## HfMnSe4 (C2/m)
HSE results
DOS within ~0.2 eV of E$_F$: 0.165 states/eV per atom
spin polarisation near the Fermi level: 85.60 %
maximum site-projected spin moment: 3.801 μB

## Sr$_2$WAgO$_6$ (#12)
TM results
DOS within ~0.2 eV of E$_F$: 0.300 states/eV per atom

## ScPtAuCu (#47), +2.25% biaxial strain in the (001) plane
LAK results
DOS within ~0.2 eV of E$_F$: 0.556 states/eV per atom
avg. Fermi velocity v$_F$: 4.570 10⁵ m/s

## HfCuSi (#194)
r2SCAN+rVV10 results
DOS within ~0.2 eV of E$_F$: 0.334 states/eV per atom

## YPo (#225)
LDA results
DOS within ~0.2 eV of E$_F$: 0.599 states/eV per atom
avg. Fermi velocity v$_F$: 7.622 10⁵ m/s

## Ga$_3$AlN$_3$Sb (#6)
HSE results
DOS within ~0.2 eV of E$_F$: 0.111 states/eV per atom

## LaPtGaN (#129), +1.2% uniaxial strain along [100]
SCAN results
DOS within ~0.2 eV of E$_F$: 0.300 states/eV per atom

## NbCu$_3$ (#225)
LAK results
DOS within ~0.2 eV of E$_F$: 0.379 states/eV per atom
avg. Fermi velocity v$_F$: 4.105 10⁵ m/s

## ordered SnS$_{0.5}$Se$_{1.5}$ (#156)
rev-vdW-DF2 results
remark: doubtful: it relaxed to a cell whose proportions differ from the given one's by over 8%
DOS within ~0.2 eV of E$_F$: 0.465 states/eV per atom

## Cu2NiSn (P4/mmm), -4.5% uniaxial strain along [110], other dimensions held
r²SCAN results
DOS within ~0.2 eV of E$_F$: 0.386 states/eV per atom
avg. Fermi velocity v$_F$: 7.842 10⁵ m/s
strain energy per atom: 24.78 meV atom⁻¹
uniaxial tensile stress (negative in compression): -14.55 GPa

## Ni$_3$Ga (#139), +1.5% uniaxial strain along [110]
r2SCAN+rVV10+SOC results
remark: doubtful: the average over energy may be far from the value at the Fermi level itself, and can even change the other way
DOS within ~0.2 eV of E$_F$: 1.247 states/eV per atom

## Hf$_3$TaN (#221)
r2SCAN+rVV10 results
DOS within ~0.2 eV of E$_F$: 0.502 states/eV per atom